Computed values

gas-phase reaction Al(NMe2)2(OiPr) → Al(NMe2)2 + OiPr | PBE0-D3(BJ) | Al-O distance to the leaving ligand in the reactant: 1.690 Å | total Wiberg-Mayer bond order to the leaving ligand: 0.79 | relaxed force constant of the bond that breaks: 382 N/m | Bader charge on the leaving ligand in the reactant: -0.85 e | electronic dissociation energy to unrelaxed fragments: 477 kJ/mol